Computed values

intermetallic NbVMo4 (No. 11), under biaxial strain of +2.4% in the (001) plane; DFT-r2SCAN (remark: doubtful); energy relative to the unstrained cell 20.21 meV/atom
intermetallic TaRh2 (No. 65), under biaxial strain of +1.5% in the (100) plane; PET-MAD-S 1.6 (machine-learned potential); energy relative to the unstrained cell 6.269 meV/atom; mean in-plane stress, positive in tension 4.517 GPa
intermetallic Ru3Ir (No. 156), under biaxial strain of -2.4% in the (0001) plane; PET-OMAD-S (machine-learned potential); energy relative to the unstrained cell 35.41 meV/atom; mean in-plane stress, positive in tension -18.67 GPa
intermetallic Hf2Co3Ni4 (No. 12), -2.4% equibiaxial strain in (010), other strain components zero; SevenNet-l3i5 (machine-learned potential); energy relative to the unstrained cell 20.18 meV/atom; mean in-plane stress, positive in tension -11.22 GPa
ordered Hg0.25Zn0.75S0.5Se0.5 (No. 160), under biaxial strain of +2% in the (0001) plane; DFT-r2SCAN; energy relative to the unstrained cell 6.405 meV/atom; mean in-plane stress, positive in tension 2.255 GPa
Cd4S2SeTe (P3m1), -3% uniaxial strain along [0001], other dimensions held; AM05; energy relative to the unstrained cell 6.579 meV/atom; uniaxial stress, positive in tension -2.453 GPa
Hf2Zr6ON (No. 225), -1% uniaxial deformation along [110]; SevenNet-0 (machine-learned potential); energy relative to the unstrained cell 0.671 meV/atom; uniaxial stress, positive in tension -1.160 GPa
Cd6S2SeTe3 (No. 156), under biaxial strain of -0.8% in the (10-10) plane; PET-MAD-S 1.6+D3(BJ) (machine-learned potential); energy relative to the unstrained cell 0.765 meV/atom; mean in-plane stress, positive in tension -0.510 GPa
ordered Ta0.5Nb0.5As (No. 44), under biaxial strain of +1.2% in the (001) plane; vdW-DF2; energy relative to the unstrained cell 4.071 meV/atom; mean in-plane stress, positive in tension 2.934 GPa
Ta5W2 (C2/m), -1.5% biaxial strain in the (001) plane; PET-OMat-S (machine-learned potential); energy relative to the unstrained cell 6.604 meV/atom; mean in-plane stress, positive in tension -4.093 GPa
C6H16B2Cl4N2 (P-1), +1.5% biaxial strain in the (001) plane; r2SCAN+D3(BJ); energy relative to the unstrained cell 0.304 meV/atom; mean in-plane stress, positive in tension 0.306 GPa
NbP2 (niobium phosphide) (No. 12), +3% equibiaxial strain in (001), other strain components zero; optB88-vdW; energy relative to the unstrained cell 30.13 meV/atom; mean in-plane stress, positive in tension 9.062 GPa
cubic SrSnO3 (Pm-3m), -1.5% biaxial strain in the (111) plane; AM05; energy relative to the unstrained cell 5.939 meV/atom; mean in-plane stress, positive in tension -4.524 GPa
karrooite (MgTi2O5) (No. 63), applied [010]–[100] shear of +1.8%; SevenNet-0 (machine-learned potential); energy relative to the unstrained cell 0.572 meV/atom; shear stress 0.871 GPa
intermetallic PtCu3 (No. 221), -3% uniaxial deformation along [110]; MEAM (force field); energy relative to the unstrained cell 5.809 meV/atom; uniaxial stress, positive in tension -5.208 GPa
orthorhombic LaTiO3 (Pnma), +1.6% uniaxial strain along [001], other dimensions held; PET-OMAD-S (machine-learned potential); energy relative to the unstrained cell 2.113 meV/atom; uniaxial stress, positive in tension 3.454 GPa
B2 NiMn (Pm-3m), +1% uniaxial strain along [001]; MEAM (force field); energy relative to the unstrained cell -0.515 meV/atom; uniaxial stress, positive in tension -1.498 GPa
Ga2B3N5 (No. 8), under biaxial strain of +0.75% in the (010) plane; DFT-PBEsol; energy relative to the unstrained cell 1.799 meV/atom; mean in-plane stress, positive in tension 5.160 GPa
intermetallic Pd2AuAgSn4 (No. 164), +1.5% uniaxial deformation along [0001]; DFT-PBEsol (remark: doubtful); energy relative to the unstrained cell 1.070 meV/atom
Zr6Ge2N (No. 162), under biaxial strain of -1% in the (11-20) plane; PET-MAD-S 1.6 (machine-learned potential); energy relative to the unstrained cell 2.641 meV/atom; mean in-plane stress, positive in tension -2.031 GPa
Ca3RhCu (P21/m), -1.6% biaxial strain in the (100) plane; MACE-MPA-0 (machine-learned potential); energy relative to the unstrained cell 2.316 meV/atom; mean in-plane stress, positive in tension -0.943 GPa
NaInO2 (sodium indium oxide) (No. 166), -0.8% uniaxial deformation along [1-100]; PBEsol+D3; energy relative to the unstrained cell 0.493 meV/atom; uniaxial stress, positive in tension -1.591 GPa
Ag3AlGa2S6 (silver aluminum gallium sulfide) (No. 159), uniaxially strained by +2.4% along [11-20], zero transverse strain; DFT-PBEsol; energy relative to the unstrained cell 3.360 meV/atom; uniaxial stress, positive in tension 2.451 GPa
ordered Cd0.2Zn0.8O (No. 71), uniaxially strained by +4.5% along [010], zero transverse strain; SevenNet-l3i5 (machine-learned potential); energy relative to the unstrained cell 12.12 meV/atom; uniaxial stress, positive in tension 7.224 GPa
3R-GaSe, +0.5% uniaxial deformation along [11-20]; SevenNet-l3i5+D3(BJ) (machine-learned potential); energy relative to the unstrained cell 0.129 meV/atom; uniaxial stress, positive in tension 0.334 GPa
intermetallic Ni2AgCu5 (No. 25), uniaxially strained by -3% along [100], zero transverse strain; EAM (force field); energy relative to the unstrained cell 6.937 meV/atom; uniaxial stress, positive in tension -6.450 GPa
GaBN2 (No. 115), +2% uniaxial deformation along [110]; SCAN+rVV10; energy relative to the unstrained cell 2.980 meV/atom; uniaxial stress, positive in tension 6.543 GPa
Ta3Co5 (Cmmm), -3.6% uniaxial strain along [010], other dimensions held; DFT-r2SCAN (remark: doubtful); energy relative to the unstrained cell 20.56 meV/atom
In6AlSb7 (indium aluminum antimonide) (No. 160), -1% uniaxial deformation along [0001]; DFT-r2SCAN; energy relative to the unstrained cell 0.849 meV/atom; uniaxial stress, positive in tension -0.771 GPa
intermetallic Ti4Mo (No. 87), +0.5% uniaxial deformation along [100]; EAM (force field); energy relative to the unstrained cell 0.111 meV/atom; uniaxial stress, positive in tension 0.411 GPa
intermetallic MgAu5Ag2 (No. 139), under biaxial strain of +1.5% in the (100) plane; EAM (force field); energy relative to the unstrained cell 1.490 meV/atom; mean in-plane stress, positive in tension 0.855 GPa
Ba2In2O5 (Ima2), +1% biaxial strain in the (001) plane; DFT-r2SCAN; energy relative to the unstrained cell 1.752 meV/atom; mean in-plane stress, positive in tension 1.841 GPa